Computed values

HSE06 run on O₉Sr₃TiV₂ (C2, no. 5) finished: electronic dielectric constant = 5.50, refractive index n = 2.34, optical anisotropy Δn = 0.042, below-gap reflectance = 0.162, electronic polarisability = 25.1 Å³ per formula unit
r2SCAN run on Sb₄Sc₅Te (I4/m, no. 87) finished: ħω_ph at 50% of cumulative ρ(77 K) = 16 meV
HSE06+SOC run on IrTaO4 (I41md), electrons finished: S (300 K, doping 1e+18 cm⁻³) = -596 uV/K, S (300 K, doping 1e+19 cm⁻³) = -398 uV/K, S (300 K, doping 1e+20 cm⁻³) = -207 uV/K, S (300 K, doping 1e+21 cm⁻³) = -92 uV/K
r2SCAN run on GeIn₂Li₂S₆ (Cc, no. 9) finished: electronic dielectric constant = 4.79, ionic part of the relative permittivity = 4.22, refractive index n = 2.19, optical anisotropy Δn = 0.147, below-gap reflectance = 0.139, electronic polarisability = 33.7 Å³ per formula unit
r²SCAN+rVV10 run on AgBa₂Sb (Fm3̄m, no. 225) finished: rms vibrational amplitude of barium along a single axis at T = 298 K = 0.126 Å, rms vibrational amplitude of silver along a single axis at T = 298 K = 0.176 Å, rms vibrational amplitude of antimony along a single axis at T = 298 K = 0.117 Å
r²SCAN+rVV10 run on InPSe2S2 (P1) finished: phonon contribution to the Helmholtz free energy (T = 50 K) = 39 meV atom⁻¹, phonon contribution to the Helmholtz free energy (T = 100 K) = 34 meV atom⁻¹, phonon contribution to the Helmholtz free energy (T = 200 K) = 14 meV atom⁻¹, phonon contribution to the Helmholtz free energy (T = 298 K) = -15 meV atom⁻¹, phonon contribution to the Helmholtz free energy (T = 600 K) = -147 meV atom⁻¹, phonon contribution to the Helmholtz free energy (T = 1000 K) = -380 meV atom⁻¹
r2SCAN run on Heusler GaNi₂Ti (Fm3̄m, no. 225) finished: ħω_ph at 50% of cumulative ρ(77 K) = 9.8 meV
r²SCAN+rVV10 and r²SCAN run on PrTe₂Tl (R3̄m, no. 166) finished: wavenumber ν̃ of the most intense IR line = 104 1/cm, intensity of the strongest infrared line = 588 km/mol, sum of IR intensities = 835 km/mol, maximum polar-mode LO frequency ω_LO = 160 1/cm
r²SCAN+U run on Ni₂O₄Sr (P2₁/m, no. 11), at 600 K finished: median v_g (heat carriers, lowest-κ direction) = 2.7 km/s, median relaxation time of heat-carrying phonons along the lowest-κ direction = 3.5 ps
r2SCAN run on AsSc₅Se₄ (Immm, no. 71) finished: ħω_ph at 50% of cumulative ρ(77 K) = 13 meV
r2SCAN run on Al₃Ca₂Cu (P6₃/mmc, no. 194) finished: a-axis plasma energy = 3.9 eV, ω_p (E ∥ c) = 3.0 eV
r2SCAN run on Li2Hg8In3 (Cmmm), In 3d core level, reference: indium, in space group 139 finished: BE relative to E_F = 443.98 eV, shift in binding energy = 0.08 eV, initial-state contribution to the binding energy shift = 0.07 eV, final-state screening contribution to the chemical shift = 0.01 eV
r2SCAN run on gallium phosphide (GaP) (remark: signs depend on the cell's orientation) finished: second-order NLO tensor element d14 = 42.1 pm/V
r²SCAN+rVV10 and r²SCAN run on matlockite-type bismuth chloride oxide finished: α_e = 1.76, electron-polaron binding energy E_b = 70 meV, polaronic electron mass = 0.50 m_0, hole polaron coupling constant (Froehlich alpha) = 3.25, stabilisation energy of the hole polaron = 131 meV, polaron mass for holes = 2.6 m_0
r2SCAN run on strontium thiogallate (SrGa₂S₄) (Fddd, no. 70), at 600 K finished: phonon frequency below which 50% of the heat is carried for a grain size of 100 nm = 43 1/cm, phonon frequency below which 90% of the heat is carried for a grain size of 100 nm = 96 1/cm
r2SCAN run on Cs₃F₇Ni (P4/mbm, no. 127) (remark: The zero-point shift is larger than 1.5 eV, far beyond any that we have tested, so it's doubtful; By 300 K the gap moves by over half of itself, which is too much for a theory of second order) finished: per-axis u_rms of F at T = 0 K = 7.4 pm, per-axis u_rms of F at room temperature = 16.8 pm, per-axis u_rms of Ni at T = 0 K = 4.3 pm, per-axis u_rms of Ni at room temperature = 11.7 pm, per-axis u_rms of Cs at T = 0 K = 4.9 pm, per-axis u_rms of Cs at room temperature = 15.6 pm
HSE06+SOC run on F₃Ge (Fm3̄m, no. 225), n-type conduction finished: maximum S²σ/τ at room temperature = 12 ×10¹⁰ W/(m K² s), maximum S²σ/τ at 600 K = 33 ×10¹⁰ W/(m K² s), maximum S²σ/τ at 900 K = 56 ×10¹⁰ W/(m K² s)
r2SCAN run on Sc2(SeO3)3 (P63/m) finished: maximum polar-mode LO frequency ω_LO = 945 1/cm
r2SCAN run on sodium plumbite (Na₂PbO₂) (Pbcn, no. 60), at 300 K finished: cubic force at classical thermal amplitudes (% of harmonic) = 23, % of heat-carrying phonon scattering from 4ph processes = 17, 100 × κ_C/(κ_P + κ_C) = 26
r²SCAN and r²SCAN+rVV10 run on CsLuS₂ (P6₃/mmc, no. 194) finished: electronic dielectric constant = 4.77, ionic part of the relative permittivity = 6.35, refractive index n = 2.18, optical anisotropy Δn = 0.115, below-gap reflectance = 0.138, electronic polarisability = 14.5 Å³ per formula unit
r2SCAN run on AgPd₂S₃ (P3̄m1, no. 164), at 300 K finished: phonon frequency below which 50% of the heat is carried for a grain size of 100 nm = 66 1/cm, phonon frequency below which 90% of the heat is carried for a grain size of 100 nm = 268 1/cm
r2SCAN run on calcium gallogermanate (Ca₃Ga₂Ge₄O₁₄) (C2, no. 5) finished: dominant Raman mode frequency = 799 1/cm, percent area of the most intense Raman band = 22, Raman efficiency of the strongest peak = 62 ×10⁻⁹ per cm per sr, Raman scattering efficiency integrated over the whole spectrum = 280 ×10⁻⁹ per cm per sr, average ion-clamped dielectric constant = 3.32
r²SCAN+rVV10 run on Ba₃FeS₆U (R3̄c, no. 167), at 300 K finished: κ_L along a = 1.4 W/(m·K), b-axis lattice thermal conductivity = 1.4 W/(m·K), κ_L along c = 1.9 W/(m·K)
r²SCAN+SOC run on O₄STe (Ima2, no. 46), n-type conduction finished: S (600 K, doping 1e+18 cm⁻³) = -695 uV/K, S (600 K, doping 1e+19 cm⁻³) = -496 uV/K, S (600 K, doping 1e+20 cm⁻³) = -299 uV/K, S (600 K, doping 1e+21 cm⁻³) = -115 uV/K
r²SCAN+rVV10 and r²SCAN run on cesium hydride (CsH) (Cmcm, no. 63) finished: wavenumber ν̃ of the most intense IR line = 449 1/cm, intensity of the strongest infrared line = 1300 km/mol, sum of IR intensities = 3698 km/mol, maximum polar-mode LO frequency ω_LO = 748 1/cm
r2SCAN run on CaO₅Sn₂ (P1̄, no. 2) finished: volume = 13.1 Å³ per atom
r²SCAN+SOC run on rock-salt AgBr (Fm-3m), electrons finished: S (900 K, doping 1e+18 cm⁻³) = -441 uV/K, S (900 K, doping 1e+19 cm⁻³) = -249 uV/K, S (900 K, doping 1e+20 cm⁻³) = -91 uV/K
r2SCAN run on PtSbSi (P2₁/c, no. 14), at 600 K finished: phononic part of the thermal conductivity = 9.9 W/(m·K), lattice thermal conductivity without isotope scattering = 10 W/(m·K), lattice thermal conductivity of a polycrystal with 100 nm grains = 5.7 W/(m·K), lattice heat diffusivity = 4.8 mm²/s, volumetric specific heat at constant volume = 2.05 MJ/(m³ K), heat-capacity-weighted anharmonic linewidth (% of frequency) = 1.2
HSE06+SOC run on IrGeP (Pmn21), holes finished: maximum S²σ/τ at room temperature = 26 ×10¹⁰ W/(m K² s), maximum S²σ/τ at 600 K = 80 ×10¹⁰ W/(m K² s), maximum S²σ/τ at 900 K = 130 ×10¹⁰ W/(m K² s)
HSE06+SOC run on CdCl₂O₂Pb₂ (C2/m, no. 12), holes in the valence band finished: peak thermoelectric power factor per relaxation time at room temperature for a thermopower magnitude of 100 μV/K or more = 6.9 ×10¹⁰ W/(m K² s)
r2SCAN run on monoclinic indium niobate finished: electronic dielectric constant = 4.84, ionic part of the relative permittivity = 14.8, refractive index n = 2.20, optical anisotropy Δn = 0.106, below-gap reflectance = 0.141, electronic polarisability = 9.72 Å³ per formula unit
r²SCAN+SOC run on AuBaLaS₃ (Cmcm, no. 63), n-type conduction finished: S (300 K, doping 1e+18 cm⁻³) = -531 uV/K, S (300 K, doping 1e+19 cm⁻³) = -335 uV/K, S (300 K, doping 1e+20 cm⁻³) = -157 uV/K, S (300 K, doping 1e+21 cm⁻³) = -45 uV/K